Calculated properties

## FeCo3Ga2 (P4/mmm)
r2SCAN results
remark: doubtful: the cells may be in different spin or electronic states, so their differences needn't come from the stated change
mean distance to the nearest neighbour: 2.463 Å
shortest distance between two atoms: 2.447 Å